Ti₂Lu₂O₇ [C2/m] by PET-OMat-S (machine-learned potential) → lowest optical phonon at the zone centre (negative if imaginary) 102.4 cm⁻¹
Al₃NiTi₂ [P3m1] by HSE06 → volume 15.4 Å³ per atom
Al₄PtNi [P4/mmm] by PBEsol → density of states within about 0.4 eV of the Fermi level 0.414 states/eV per atom, energy of mixing from PtAl2 and NiAl2 in the Fm-3m structure 5.710 meV/atom
Ga4NP2Bi [Pmm2] by r²SCAN → lowest optical phonon at the zone centre (negative if imaginary) 45.13 cm⁻¹
rock salt CaO [Fm-3m], at p = 4 GPa by r²SCAN → static dielectric constant 12.9; vs observed: CaO (NaCl type, Fm-3m) at ambient pressure: static permittivity = 11.8
Re₂CaO₈ [P-3m1] by rVV10 → electron effective mass 1.90 electron masses
ordered Hf₀.₂₅Ti₀.₇₅S₂ [R-3m] by PET-OMAD-S (machine-learned potential) → bulk modulus 48 GPa
Hg₂MgS₃ [Cmc2₁] by PBEsol → calculated band gap 0.72 eV
Ag [Fm-3m], ε_[110] = +2%, uniaxial by TPSS → density of states within about 0.2 eV of the Fermi level 0.269 states/eV per atom, mean Fermi velocity 14.09 10⁵ m/s, Drude plasma energy (mean over directions) 9.081 eV, resistivity times mean free path, ρλ (mean over directions) 8.567 10⁻¹⁶ Ω m²; vs observed: unstrained Ag (Fm-3m): plasma energy = 9 eV (approximate, Drude plasma energy)
TaNb2Ge6 [C222] by PBEsol → calculated band gap 0.00 eV
AuRb₄Br₂Cl [P2/m] by PBEsol → static dielectric constant 5.7
GaAuZr₂ [I4/mmm] by HSE06 → volume 19.2 Å³ per atom
ZnSr₂O₃ [Immm] by PBEsol (remark: without LO-TO splitting) → highest zone-center phonon 447 cm⁻¹
Zn₃Mg₃S₂TeSe₃ [Cm] by HSE06 → energy of mixing from Mg3Zn3S2Te4 and Mg3Zn3S2Se4 in the Cm structure 1.118 meV/atom
ordered GeS₀.₅Te₀.₅ [R3m] by rVV10 → volume 25.5 Å³ per atom
Hf2NbC2N [I4mm] by HSE06 → density of states within about 0.2 eV of the Fermi level 0.235 states/eV per atom
Au₃Na₂KSbP [R3m] by r²SCAN → electron effective mass 0.16 electron masses
Cu₂Pt₃ [R-3m], at p = 16 GPa by MEAM (force field) (remark: without LO-TO splitting) → highest zone-center phonon 215 cm⁻¹
InAgSe₂ [R-3m], (11-20) plane strained biaxially by +1.5% by PBEsol → calculated band gap 0.00 eV; vs observed: unstrained InAgSe2 (chalcopyrite, I-42d): band gap = 1.24 eV
Al₂NiMo [Fm-3m], (001) plane strained biaxially by +2% by LDA → density of states within about 0.2 eV of the Fermi level 0.884 states/eV per atom, mean Fermi velocity 3.646 10⁵ m/s, mean in-plane stress, positive in tension 4.356 GPa
ordered InGaS₂.₅Se₀.₅ [C2] by MACE-MPA-0 (machine-learned potential) (remark: without LO-TO splitting) → highest zone-center phonon 315 cm⁻¹
ordered Rb₀.₅Na₀.₅ZnP [P4mm] by PBEsol → elastic constant C13 13.74 GPa, elastic constant C33 30.47 GPa, elastic constant C44 10.29 GPa, Poisson's ratio (Hill average) 0.253, longitudinal speed of sound in a polycrystal 3.710 km/s, transverse speed of sound in a polycrystal 2.133 km/s
SnCsP [R3m] by HLE17 → electron effective mass 0.20 electron masses
α-NaFeO2-type HfSrN₂ [R-3m] by HSE06 → calculated band gap 1.16 eV